{"compound": "bare W(110)", "system": "W atom (in Cl3W; bonded to 3 Cl, and to 4 W of the surface) of the adsorbed product of the step WCl4* → WCl3* + Cl* (earlier: WCl5 dissociates at its bond to Cl), coverage 0.88 per nm²", "method": "PBEsol ΔSCF on r2SCAN+rVV10 geometries", "remark": "its lab check passed, but had no case like this; the product may have lower forms; less sure for a transition metal in a compound", "EB(W 4f7/2) (EF = 0, calibrated to one experimental line) [eV]": 31.33, "W 4f7/2 binding energy shift relative to the substrate peak [eV]": -0.06}